We ran rev-vdW-DF2 on the dissociation of adsorbed SiH₃Cl into adsorbed SiH₃ and adsorbed Cl on the Si-terminated (101̄2) surface of TaSi₂ precovered with 9.2 Cl per nm² (1.53 nm² cell) (remark: this method missed its lab check on clean surfaces' barriers; the surface itself rearranges; the layer rearranges into a lower form than its reference; the layer has a lower arrangement that the search missed; the barrier may be too high, as the path starts above the reactants' lowest state; counts from the reactant's rearranged layer; the top may be too high, as its layer is in a higher form than the reactant's; may include a further rebuilding of the surface; the layer is metastable) and found that its activation barrier from the adsorbed reactant is 2.85 eV.